Calculated properties

With r²SCAN, we obtain for a Ga atom (bonded to 5 O; 3.62 Å from the defect) at an O vacancy (charge +2; the missing O was bonded to 2 In, 1 Ga and 1 Zn; nearest metals In at 2.3 Å, Zn at 2.4 Å, In at 2.5 Å, Ga at 2.8 Å and Zn at 3.3 Å) in amorphous InGaZnO4 (remark: such values missed their lab check; a learned potential made the glass) a ⁷¹Ga quadrupole coupling constant (C_Q) of -18.8 MHz and an electric-field-gradient (EFG) asymmetry η of 0.46.